Calculated properties

cubic dimagnesium silicide (+2% biaxial (111) strain at constant perpendicular cell length) was studied in SevenNet-0+D3(BJ) (machine-learned potential), where its lowest optical phonon at the zone centre (negative if imaginary) equals 205.7 cm⁻¹.

Within MACE-MPA-0 (machine-learned potential), trigonal AlAsGa2P2 (P-3m1, trigonal) (at 4.5 GPa) is found to have a lowest optical phonon at the zone centre (negative if imaginary) of 100.1 cm⁻¹.

Within PET-OMAD-S (machine-learned potential), ScZrRhCu (F-43m) is found to have a lowest optical phonon at the zone centre (negative if imaginary) of 74.90 cm⁻¹.

Within MACE-MPA-0 (machine-learned potential), tetragonal CdO2Zn (P4/mmm, tetragonal) (+3.6% axial strain in the [001] direction) is found to have a lowest optical phonon at the zone centre (negative if imaginary) of -173.6 cm⁻¹.